Computed values

1. C10H9CdNO8 [P-1]: r2SCAN+rVV10 electron effective mass 18.00 m_e
2. ordered Hg₀.₂₅Zn₀.₇₅Te [Pmn2₁]: r2SCAN+rVV10 electron effective mass 0.10 m_e
3. CsGeICl₂ [Cm]: r2SCAN+rVV10 electron effective mass 0.15 m_e
4. SnCdCs₂F₆ [P4/mmm]: r2SCAN electron effective mass 0.53 m_e
5. UAgKS₃ [Cmcm]: r2SCAN+rVV10 electron effective mass 2.80 m_e
6. rubidium magnesium chloride (RbMgCl₃) [P6₃/mmc]: r2SCAN+rVV10 electron effective mass 0.38 m_e
7. Mo₂Cu₃O₉ [P1̄]: r2SCAN electron effective mass 26.00 m_e
8. PbBi2O4 [C2/m]: r2SCAN+rVV10 electron effective mass 0.83 m_e